The P_{Si}–V_{C} pair in 4H-carborundum (4H polytype, charge +2, spin 1/2, on the quasi-cubic site of C and the quasi-cubic site of Si, about C3v symmetry, nucleus: C with 1 P at 1.81 Å and 3 Si at 1.91 to 1.93 Å, 1.81 Å from the atom with the most spin, mean of 3 alike) was studied in HSE06 hybrid DFT, where its ¹³C hyperfine A-tensor eigenvalue closest to zero equals 15.5 MHz, its intermediate-magnitude principal value of the ¹³C hyperfine tensor equals 15.8 MHz, its ¹³C hyperfine principal value A_zz (largest in magnitude) equals 31.3 MHz and its core-polarization contribution to the ¹³C isotropic hyperfine coupling constant equals -4.82 MHz.

The V_{C}–V_{C} pair in cubic diamond (carbon) (charge 0, spin 1, about C2 symmetry, nucleus: C with 4 C at 1.54 to 1.55 Å, 2.43 Å from the atom with the most spin, mean of 2 alike) was studied in HSE06 hybrid DFT (remark: the ground state is unsure; may be spin-contaminated), where its ¹³C hyperfine A-tensor eigenvalue closest to zero equals 12.6 MHz, its intermediate-magnitude principal value of the ¹³C hyperfine tensor equals 12.7 MHz, its ¹³C hyperfine principal value A_zz (largest in magnitude) equals 19.1 MHz and its core-polarization contribution to the ¹³C isotropic hyperfine coupling constant equals -2.03 MHz.

The C_{Si}–C_{Si} pair in beta-trisilicon tetranitride [P63/m, hexagonal] (charge +1, spin 1/2, about Cs symmetry, nucleus: C with 3 N at 1.36 to 1.40 Å, part of the defect, 2.67 Å from the atom with the most spin) was studied in HSE06 hybrid DFT, where its ¹³C hyperfine A-tensor eigenvalue closest to zero equals -0.49 MHz, its intermediate-magnitude principal value of the ¹³C hyperfine tensor equals -0.70 MHz, its ¹³C hyperfine principal value A_zz (largest in magnitude) equals 1.79 MHz and its core-polarization contribution to the ¹³C isotropic hyperfine coupling constant equals -0.11 MHz.